DFT results

Task: estimate the r2SCAN+rVV10 result for AgAlCdTe3 [I-42d, tetragonal] (temperature: 300).
Answer: lattice thermal conductivity along the c axis at 300 K (BTE, r2SCAN) 1.38 W/(m·K)

Task: estimate the strained cells' stresses (r2SCAN+rVV10) result for In4Se3 [Pnnm, orthorhombic] (temperature: 600, carriers: electrons, doping: 19).
Answer: longitudinal modulus M passed to AMSET 58 GPa